DFT results

According to HISS, the (101) face of Mg5Au4Ge (space group P4/mmm) (9.5 Å thick film) has a computed E_gap of 0.00 eV.
According to hybrid DFT (HSE06), a ruthenium-for-tungsten substitution in scheelite-type BaWO4 (dopant: Ru, 10%) has a computed largest E_g near the Fermi energy of 2.678 eV, a computed HOMO-LUMO energy gap ΔE_HL of 2.678 eV, a total magnetic moment per cell of 2 Bohr magnetons and a maximum site-projected spin moment of 0.950 Bohr magnetons.